Calculated properties

Q: What does DFT (PBEsol) give for the band of the antisymmetric deformation of SiH3 bonded to Ge (2 modes per cell) at the reacting site after the step SiH3CH3(g) → SiH3* + CH3* (at the two atoms of one dimer (bare Si and bare Ge)) on otherwise H-covered Si(001)-2×1 (2.4 nm² cell) (remark: the product may have lower forms)?
A: The intensity-weighted ⟨ν̃_harm⟩ is 889 1/cm.

Task: estimate the r2SCAN+rVV10 result for the band of the Si-O stretch of OH bonded to Si (one mode per cell) at the reacting site after the step O-H* + Ru(EtCp)(dmpd) → O-Ru(EtCp)* + Hdmpd (dmpd = 2,4-dimethylpentadienyl) on Q³ α-cristobalite SiO2(101) surface (4.9 SiOH nm⁻²) (slab model with a cell area of 1.6 nm²) (remark: such values missed their lab check in r2SCAN+rVV10; the product may have lower forms).
Answer: harmonic frequency 927 1/cm and harmonic band position after H → D exchange 927 1/cm

Task: estimate the rev-vdW-DF2 result for the band of the symmetric N-H stretch of weakly hydrogen-bonded NH2 bonded to Si (2 modes per cell) at the reacting site after the step N-H* + Mo(NtBu)2(NMe2)2 → N-Mo(NtBu)2(NMe2)* + HNMe2 on β-Si3N4(0001) with 6.0 NH2 and 6.0 NH per nm² (1.5 nm² cell) (remark: such values missed their lab check in r2SCAN+rVV10; the product may have lower forms).
Answer: intensity-weighted ⟨ν̃_harm⟩ 3371 1/cm

Q: What does rev-vdW-DF2 give for the band of the symmetric Ru-C stretch of CH2 bonded to C and three Ru (mixed with the skeletal bend at Ru bonded to C and 9 Ru; one mode per cell) at the reacting site before the step ZnEt* → Zn* + Et* (earlier: ZnEt2 dissociates at its bond to Et) on Ru(0001) (clean) (slab model with a cell area of 1.0 nm²) (remark: such values missed their lab check in r2SCAN+rVV10)?
A: The harmonic frequency is 354 1/cm.